With PBEsol + Kubo-Greenwood, we obtain for random substitution of silicon by carbon in orthorhombic NiSi [No. 62] (mean over directions with stationary atoms, defect-to-lattice-site ratio 3.1:100, or 6% of the silicon positions) (remark: not checked against measurements) a residual resistivity ρ0 of 25.3 μΩ-cm and a residual resistivity per unit defect concentration of 8.1 μΩ cm per % of sites.

With r²SCAN + Kubo-Greenwood on PBEsol geometries, we obtain for random substitution of ruthenium by copper in cubic AlRu [No. 221] (mean over directions with stationary atoms, defect-to-lattice-site ratio 11.8:100, or 24% of the ruthenium positions) (remark: not checked against measurements) a residual resistivity ρ0 of 56.3 μΩ-cm and a residual resistivity per unit defect concentration of 4.8 μΩ cm per % of sites.